dimolybdenum carbide (Pbcn), ζ-Fe2N type, a < c < b, tensile σ along [100] only, all other stress components zero; RPBE; true tensile stress at 1% strain: 2.94 GPa; true tensile stress at 2.5% strain: 6.94 GPa; true tensile stress at 5% strain: 12.5 GPa; true tensile stress at 7.5% strain: 16.8 GPa; true tensile stress at 10% strain: 19.9 GPa; true tensile stress at 12.5% strain: 22.0 GPa
tungsten (Im-3m), ordered alloy with Mn substituting for 1 of 16 W atoms, W15Mn cell in Pm-3m, no net charge, uniaxial-stress tension in [100], other stress components zero; r2SCAN meta-GGA; true tensile stress at 1% strain: 3.90 GPa; true tensile stress at 2.5% strain: 9.27 GPa; true tensile stress at 5% strain: 16.8 GPa; true tensile stress at 7.5% strain: 22.5 GPa; true tensile stress at 10% strain: 26.2 GPa; true tensile stress at 12.5% strain: 28.4 GPa
MgF2 (P42/mnm), rutile-type structure, in tension along [100], other stresses relaxed; r2SCAN meta-GGA; true tensile stress at 30% strain: 16.6 GPa; true tensile stress at 32.5% strain: 15.9 GPa
nickel disilicide (Fm-3m), cubic fluorite phase, [110] tensile loading, zero lateral and shear stresses; RPBE; true tensile stress at 15% strain: 15.2 GPa
dinickel silicide (Pnma), structure type Co2Si, lattice parameters b < a < c, [001] tensile test under uniaxial stress conditions; r2SCAN meta-GGA; true tensile stress at 1% strain: 2.41 GPa; true tensile stress at 2.5% strain: 5.64 GPa; true tensile stress at 5% strain: 9.67 GPa; true tensile stress at 7.5% strain: 12.2 GPa; true tensile stress at 10% strain: 13.4 GPa; true tensile stress at 12.5% strain: 14.0 GPa
trimolybdenum silicide (Pm-3n), Cr3Si structure, under uniaxial tensile stress along [100]; RPBE; true tensile stress at 15% strain: 31.8 GPa; true tensile stress at 17.5% strain: 33.3 GPa
silica (P4_12_12), low-cristobalite structure, pulled along [110], all other stress components zero; r2SCAN meta-GGA (remark: past the first instability in r2SCAN); true tensile stress at 7.5% strain: 4.61 GPa; true tensile stress at 10% strain: 6.21 GPa; true tensile stress at 12.5% strain: 7.92 GPa; true tensile stress at 13.1% strain: 8.20 GPa; true tensile stress at 13.8% strain: 8.54 GPa; true tensile stress at 14.4% strain: 9.16 GPa
zirconium nitride (Fm-3m), constant hydrostatic P = 4 GPa, tension ∥ [111], other σij relaxed, σ and ε referenced to the state under P alone; r2SCAN meta-GGA (remark: past the first instability in r2SCAN); true tensile stress at 37.5% strain: 97.3 GPa; true tensile stress at 40% strain: 98.8 GPa; true tensile stress at 42.5% strain: 99.8 GPa; true tensile stress at 45% strain: 99.3 GPa; true tensile stress at 47.5% strain: 97.4 GPa
barium fluoride (Fm-3m), cubic fluorite phase, [100] tensile loading, zero lateral and shear stresses; RPBE (remark: past the first instability in r2SCAN); true tensile stress at 47.5% strain: 22.0 GPa; true tensile stress at 50% strain: 21.9 GPa; true tensile stress at 52.5% strain: 21.8 GPa; true tensile stress at 55% strain: 21.6 GPa; true tensile stress at 57.5% strain: 21.3 GPa
tungsten disulfide (P6_3/mmc), polytype 2H, tensile axis [2-1-10], other σij = 0; optB88-vdW; true tensile stress at 1% strain: 2.11 GPa; true tensile stress at 2.5% strain: 4.94 GPa; true tensile stress at 5% strain: 8.96 GPa; true tensile stress at 7.5% strain: 12.1 GPa; true tensile stress at 10% strain: 14.6 GPa; true tensile stress at 12.5% strain: 16.5 GPa
silicon (P6_3/mmc), hexagonal-diamond structure, in tension along [2-1-10], other stresses relaxed; DFT (PBEsol); true tensile stress at 1% strain: 1.62 GPa; true tensile stress at 2.5% strain: 3.92 GPa; true tensile stress at 5% strain: 7.32 GPa; true tensile stress at 7.5% strain: 10.1 GPa; true tensile stress at 10% strain: 12.5 GPa; true tensile stress at 12.5% strain: 14.7 GPa
rhodium (Fm-3m), under [211] uniaxial tensile stress; DFT (PBEsol) (remark: past the first instability in r2SCAN); true tensile stress at 10% strain: 29.5 GPa; true tensile stress at 12.5% strain: 31.7 GPa; true tensile stress at 15% strain: 31.9 GPa; true tensile stress at 17.5% strain: 31.2 GPa
tin disulfide (P-3m1), 1T, tensile strain along [2-1-10] with all other stresses allowed to relax; rev-vdW-DF2; true tensile stress at 1% strain: 1.05 GPa; true tensile stress at 2.5% strain: 2.46 GPa; true tensile stress at 5% strain: 4.46 GPa; true tensile stress at 7.5% strain: 6.05 GPa; true tensile stress at 10% strain: 7.30 GPa; true tensile stress at 12.5% strain: 8.28 GPa
barium zirconate (Pm-3m), cubic perovskite, uniaxial tensile stress along [111], all other stress components zero; RPBE; true tensile stress at 1% strain: 2.01 GPa; true tensile stress at 2.5% strain: 4.89 GPa; true tensile stress at 5% strain: 9.46 GPa
palladium silicide (P-62m), Fe2P structure, under uniaxial tensile stress along [0001]; RPBE (remark: past the first instability in r2SCAN); true tensile stress at 42.5% strain: 20.3 GPa; true tensile stress at 45% strain: 20.2 GPa; true tensile stress at 47.5% strain: 19.9 GPa
zinc oxide (P6_3mc), B4 structure, tensile axis ∥ [2-1-13], uniaxial stress state; r2SCAN meta-GGA; true tensile stress at 20.6% strain: 18.9 GPa
molybdenum (Im-3m), ordered alloy with Te substituting for 1 of 16 Mo atoms, Mo15Te cell in Pm-3m, no net charge, uniaxial-stress tension in [100], other stress components zero; RPBE; true tensile stress at 15% strain: 19.4 GPa
Ru-Al compound Ru2Al3 (I4/mmm), Os2Al3 structure, under uniaxial tensile stress along [110]; r2SCAN meta-GGA (remark: past the first instability in r2SCAN); true tensile stress at 25% strain: 34.4 GPa; true tensile stress at 27.5% strain: 34.2 GPa; true tensile stress at 30% strain: 33.6 GPa